compound  symmetry  system  functional  remark  result
a-InGaO (In:Ga = 1:5)  -  O atom (neighbours Ga at 1.85 Å (which has 4 O), Ga at 1.93 Å (5 O), Ga at 1.99 Å (4 O); 2.76 Å from the defect) at an O vacancy holding one H (charge 0; as H on metal; the missing O was bonded to 3 Ga; nearest metals Ga at 1.8 Å, Ga at 2.1 Å, Ga at 2.1 Å, In at 3.2 Å and Ga at 3.4 Å)  HSE06 on r2SCAN geometries  not checked against measurements; a learned potential made the glass; it may ionize in a larger cell; this form is never the stable one in HSE06  oxygen-17 isotropic hyperfine coupling (HFC) -82.0 MHz; principal ¹⁷O hyperfine coupling constant of smallest magnitude -76.0 MHz; principal ¹⁷O HFCC (middle in magnitude) -76.5 MHz; ¹⁷O hyperfine coupling Azz (largest-magnitude principal value) -93.5 MHz
diamond cubic Si  Fd-3m  Bi on Si's site next to interstitial Si, net spin 0 μB at charge +1 and 1 μB at charge 0, in a metastable form at charge +1  r2SCAN  it has rearranged away from the named sites  mass-weighted structural difference ΔQ = (Σ mi ΔR_i²)^½ between charge states +1 and 0 1.45 amu^½ Å; largest shift in atomic position between the relaxed +1 and 0 charge states 0.08 Å
initially clean Ge(100)-p(2×2) (asymmetric dimers) with 4.7 HF/nm² added  -  recoil ejection of H from the surface, kick along the outward normal to the H atom, which has 1 H-Ge bond to the surface and lies 0.16 Å below the highest atom, 1.28 nm² cell at 0 K  r2SCAN  -  hydrogen–germanium bond length to the surface before the kick 1.53 Å; pre-kick Bader charge of the kicked H -0.24 e
reactant complex (RC) of the oxidative addition IrCl3(g) + SiH2Cl2(g) → IrH(SiHCl2)Cl3(g)  -  triplet  r2SCAN-D4//ωB97X-D3(BJ)  not checked against measurements; strong spin-orbit coupling is left out  enthalpy at 298 K with respect to the infinitely separated reactants -53.0 kJ mol⁻¹
bare monoclinic ZrO2(001)  -  ordered monolayer of the carboxylic acid C11H5F17O2 (R-COOH → RCOO* + H*, R = 1H,1H,2H,2H-perfluorodecyl, H* on a surface anion), 3.73 molecules per nm², 1 per cell  optB88-vdW on rev-vdW-DF2 geometries  this kind of calculation missed its lab check; such changes were mostly too negative; the surface may rebuild to a lower form; includes a rearrangement of the surface  Φ_coated − Φ_uncoated (step in E_vac at zero band bending) 0.29 eV
α-quartz SiO2  -  S_O–O_i center, charge +1, spin 1/2, about C1 symmetry, nucleus: Si with 4 O at 1.58 to 1.69 Å, 2.82 Å from the atom with the most spin  HSE06  the isotropic part lacks core polarization  ²⁹Si HFC Axx (principal value of smallest magnitude) 2.05 MHz; intermediate-magnitude principal value of the ²⁹Si hyperfine tensor 4.87 MHz; largest-magnitude principal component of A(²⁹Si) 5.02 MHz
adsorbed Hf(NH3)Br on Hf/N-terminated HfN(100)  -  -  optB88-vdW//rev-vdW-DF2  the same calculation in rev-vdW-DF2 missed its lab check  energy of formation from Hf(s), HBr(g), NH3(g) and H2(g) -2.21 eV
aqueous oxidation of the Ge-Ge bond of Ge(OH)2-Ge on an edge of a ten-atom cage cut from germanium and capped with H, as on a (100) face (a cluster model of germanium) by HO2⁻  -  3 further explicit waters, etchant at 1 mol/L, multistep oxidation  ωB97M-V/SMD//B3LYP-D4  this method missed its lab check; the change with temperature is unreliable; ωB97M-V's barriers for Ge and SiGe are far above those from measured etch rates  ΔG‡ at 80 °C (maximum rise in G from the reactants or any prior minimum) 78.4 kJ mol⁻¹; log10 of the Eyring rate constant per bond (s⁻¹) at 80 °C and 1 M etchant 1.3
water-induced splitting of the Si–N linkage of Si(NH2)2(OH)-NHSiH3 (a molecular model of silicon nitride) in aqueous media  -  4 further explicit waters, in pure water, associative path  ωB97M-V/SMD//B3LYP-D4  this method missed its lab check  electronic energy of the reactant complex relative to the isolated reactants -40.5 kJ mol⁻¹; electronic energy of the Si–O bond-forming first transition state with respect to the separated reactants -12.1 kJ mol⁻¹; ΔEel (separated reactants → INT1 adduct) -13.6 kJ mol⁻¹; relative electronic energy of TS2 (2 H transfers, separated reactants as zero) -3.0 kJ mol⁻¹; electronic energy of the second reaction intermediate (adduct) measured from the reactants at infinite separation -81.2 kJ mol⁻¹; ΔE(TS3, H transfer) relative to isolated reactants -32.1 kJ mol⁻¹
zinc-blende AlSb  -  substitutional vanadium on the Al site  DD-RSH-CAM  spin-orbit coupling matters here, and is left out; less sure for a partly filled d or f shell; this method missed its lab check  ε(0/−1) − Ev 0.73 eV; Ec − ε(0/−1) 1.06 eV
clean GaN(10-10)  -  C atom (bonded to O, and to N and Ga of the surface) of intact adsorbed CO, coverage 1.01 per nm²  r2SCAN ΔSCF on r2SCAN+rVV10 geometries  not checked against measurements  chemical shift ΔEb of the carbon 1s binding energy relative to carbon bonded to oxygen in CO vapour -4.83 eV; C 1s BE shift, initial-state part (reference: C bonded to O in gas-phase CO) 0.12 eV; final-state relaxation contribution to the C 1s chemical shift from carbon bonded to oxygen in the free CO molecule -4.95 eV
Ge adatom on Ta(110)  -  -  transition-state theory on r2SCAN+rVV10  this method missed its lab check on barriers  hop frequency per pathway in the easiest direction at 25 °C 27 s⁻¹; hop frequency per pathway in the easiest direction at 100 °C 4700 s⁻¹; hop frequency per pathway in the easiest direction at 250 °C 1.7e+06 s⁻¹; hop frequency per pathway in the easiest direction at 400 °C 4.6e+07 s⁻¹
reaction SiH3N(CH3)2* → N(CH3)2* + SiH3* on Co/Si-terminated CoSi(100) precovered with 3.4 CH2CHCH2 per nm²  -  1.17 nm² cell  optB88-vdW//rev-vdW-DF2  the same calculation in rev-vdW-DF2 missed its lab check on clean surfaces' barriers; an adsorbed state may be short-lived; it may split as it lands; the layer rearranges into a higher form than its reference, and a lower one may exist; only an estimate, as no saddle converged  activation energy from the adsorbed reactant 1.49 eV
a-GaZnO (Ga:Zn = 1:1)  -  Ga atom (bonded to 4 O; 3.42 Å from the defect) at an O vacancy holding two H (charge 0; as two H on metals; the missing O was bonded to 2 Ga and 1 Zn; nearest metals Ga at 1.8 Å, Ga at 2.1 Å, Zn at 2.1 Å, Ga at 3.5 Å and Zn at 3.7 Å)  HSE06 on r2SCAN geometries  such values missed their lab check; a learned potential made the glass  nuclear quadrupole coupling constant C_Q of ⁷¹Ga 15.8 MHz
amorphous InGaZnO_x (In/Ga/Zn molar ratio 1/1/2)  -  O atom (bonded to 1 Ga and 3 Zn; 3.66 Å from the defect) at interstitial H (charge +1; as a hydroxyl; nearest metals Ga at 2.5 Å, In at 2.6 Å, In at 2.7 Å, Ga at 2.9 Å and Zn at 3.0 Å)  HSE06 on r2SCAN geometries  such values missed their lab check; a learned potential made the glass  oxygen-17 quadrupolar coupling C_Q -2.90 MHz
a-GaZnO (Ga:Zn = 1:2)  -  Ga atom (with a share of the trapped electrons; neighbours O at 1.92, 1.92 and 1.98 Å; nearest metal Zn at 2.62 Å; 3.78 Å from the defect) at an O vacancy holding one H (charge -1; as H on metal; the missing O was bonded to 4 Zn; nearest metals Zn at 1.7 Å, Zn at 2.0 Å, Zn at 2.3 Å, Zn at 2.7 Å and Zn at 3.3 Å)  HSE06 on r2SCAN geometries  such values missed their lab check; a learned potential made the glass; it may ionize in a larger cell; metals trap two of the electrons, and in HSE06 such forms are almost never as stable as charge +1; includes a lasting rearrangement of the glass  nuclear quadrupole coupling constant C_Q of ⁷¹Ga -23.3 MHz; EFG asymmetry parameter η 0.61
thermal Ni ALD on Ni(111) with CpNiNO dosed first, O2 second and NH3 third  -  doses: 10 Pa for 2 s then 100 Pa for 10 s then 100 Pa for 10 s, with 5 s purges  a mean-field microkinetic model on rev-vdW-DF2 (worse than guessing on published processes)  this model missed its lab check; may miss an oxide, with no Hubbard U; the model has no sink for the precursor's carbon, so any that stays limits growth; saturation is unsure, as dense layers rebuild the surface; no growth of Ni, with solid NiO favoured; that may be false, as this functional puts deposition too far uphill  net per-cycle Ni growth at 100 °C 0.00 atoms/nm²
the reaction AlCpI2* → AlI2* + (Cp)* on Al/Rh-terminated RhAl(110)  -  -  harmonic transition-state theory on rev-vdW-DF2  this method missed its lab check on barriers; an adsorbate's ring lies on the surface, and has nearly left its metal; the barrier may be far too high, as the path may not begin at the reactant's lowest pose; only an estimate, as no saddle converged  log10 kf(200 °C) in s⁻¹ 9.1; log10 kf(300 °C) in s⁻¹ 9.7; log10 kf(400 °C) in s⁻¹ 10.1
monoclinic HfO2  P2_1/c  Lu_Hf–Nb_Hf center, charge +1, spin 1/2, about C1 symmetry, nucleus: O with 2 Hf at 2.14 to 2.16 Å and 1 Lu at 2.33 Å, with the most spin  HSE06  -  ¹⁷O principal hyperfine coupling constant (smallest in magnitude) 74.9 MHz; ¹⁷O HFC principal value Aii (second largest in magnitude) 75.4 MHz; principal component of A(¹⁷O) with the largest absolute value -283 MHz; core contribution to the ¹⁷O Fermi contact term 101 MHz
CN-covered Al/Cu-terminated θ-CuAl2(101) surface  -  1.41 nm² cell  r2SCAN+rVV10//rev-vdW-DF2  not checked against measurements  integral formation energy per adsorbate at 0.7 nm⁻² coverage, vs. CH4(g), NH3(g) and H2(g) 2.56 eV
F-43m SiGe host with manganese incorporated at 1.56% of the silicon lattice positions (3.7×10²⁰ cm⁻³)  -  ordered alloy, periodic array of neutral dopants, at the undoped r2SCAN lattice, no spin-orbit coupling  LAK on r2SCAN geometries  not checked against measurements  impurity scattering potential for electrons (rms matrix element times cell volume) at q = 0.57 Å⁻¹ and 0.04 eV from the conduction band edge 32 eV Å³
ordered Hf0.5Zr0.5O2  Pc  La_Hf–N_O center, polar orthorhombic phase, Hf and Zr in alternate (001) planes, charge 0, on the O site with 2 Hf at 2.12 to 2.24 Å and 2 Zr at 2.15 to 2.26 Å  r2SCAN  -  Bader charge of one Zr atom 5.1 Å from the defect center 2.67 e; Bader charge of one O atom 5.4 Å from the defect center -1.33 e
borophosphosilicate glass with a 3:2:14 molar ratio of boron to phosphorus to silicon (model composition Si28B6P4O75)  -  reaction Si-O + HCl → Si-Cl + H-O of one molecule with one Si-O bond, at one 1.62 Å bond picked for a low transition state, with the attacked Si bonded to 4 O, and the leaving O to 2 Si at an angle of 137° to the bond  PBE0-D3(BJ) on r2SCAN+rVV10 geometries  the same calculation in r2SCAN+rVV10 missed its lab check on reaction energies; the glass is a bond-switching model  energy of the product minus that of the free molecule plus the empty glass 0.55 eV
monoclinic HfO2 (P21/c) alloyed with Y and Mo at 6.25% and 3.12% of the metal sites, respectively  -  stress-free, one quasi-random Hf29Y2MoO64 cell  r2SCAN+rVV10  not checked against measurements  ΔE relative to the polar Pca2_1 phase -35.3 meV per formula unit
cubic BN  -  Be_B–Be_B center, charge -1, spin 1/2, about C2v symmetry, nucleus: B with 4 N at 1.49 to 1.58 Å, 1.49 Å from the atom with the most spin, mean of 2 alike  HSE06  in a test radical the isotropic part was over 25% off the all-electron value  isotropic component of the boron-11 hyperfine interaction -16.4 MHz; dipolar hyperfine coupling T of ¹¹B (A∥ = a_iso + 2T) 1.74 MHz
bare (10-10) surface of wurtzite ZnO  -  etch step NF3(g) → F (on 1 Zn) + F (on 2 Zn) + NF (on 1 O), with the surface's Zn-O formed, and Zn-O parted (NF3 breaking its N-F bond), 1.34 nm² cell  RPBE//r2SCAN+rVV10  not checked against measurements; a lower path may exist  E(TS) − E(adsorbed reactants) 0.38 eV; saddle-point energy relative to the separated-reactant asymptote 0.57 eV; back-reaction barrier 3.02 eV; overall energy barrier (largest rise from any state to a later one) 0.57 eV
a single W adatom on Cu(100) with a quarter monolayer of O  -  -  RPBE  not checked against measurements; the adatom is metastable, as it's lower once it enters or rearranges the surface; it may sink or react before it hops; the added element's arrangement is assumed  adatom migration barrier for hopping in the most favourable direction 0.424 eV
4H-SiC  P63mc  Be on Si's site next to Mg on Si's site, on the hexagonal site of Si and the hexagonal site of Si, net spin 1 μB at charge -1 and 0 μB at charge -2, in a metastable form at charge -2  HSE06  the spin is unsure; from an extrapolated curve; such barriers missed their lab check, and real ones can be far lower  classical hole capture barrier at charge -2 from the configuration coordinate diagram 0.59 eV
MgO  Fm-3m  Ga on Mg's site next to Sc on Mg's site, charge +1, spin 1/2, about C2v symmetry, nucleus: Ga with 4 O at 2.02 to 2.17 Å, part of the defect and with the most spin  DD-PBE0 on HSE06 geometries  this charge is never the stable one  ⁶⁹Ga nuclear quadrupole coupling eQV_zz/h -10.4 MHz; atomic spin population (Voronoi partitioning) 0.420 electrons
otherwise H-covered InN(0001)  -  reaction H2O(g) + CH3* → OH* + CH4(g) (exchange with a surface group; the molecule's H atom bonds to the surface group's C atom, and the rest of the molecule stays on the surface) at a surface In atom, H on three top atoms in four, a neighbouring In bears H, 1.30 nm² cell  HSE06-D3(BJ)//r2SCAN+rVV10  not checked against measurements  surface reaction barrier from the adsorbed reactant, E_act 0.84 eV; ΔETS with reactants at infinite separation as reference -0.24 eV; reverse activation barrier measured from the adsorbed final state 0.58 eV
AuAl2  Fm-3m  isolated 1.1 nm thick (100) slab, 7 atomic layers, both faces Al-terminated, 300 K, current along [001]  PBEsol + non-self-consistent spin-orbit coupling on rescaled r2SCAN geometries  not checked against measurements  Sharvin conductance per unit width 10.4 G₀/nm; conductance per unit cross-section in the ballistic limit 0.732 ×10¹⁵ S/m²; conductance per unit cross section relative to bulk in the ballistic limit 1.11; ratio of electrical conductivity to that of the bulk for a common constant relaxation time 0.809
SiCl4/RhSi(011) (MnP-type, b < a < c setting, Si-terminated) with 7.6 Cl/nm² preadsorbed  -  1.58 nm² cell  rev-vdW-DF2  -  intramolecular Cl–Si bond length of the adsorbed species 2.04 Å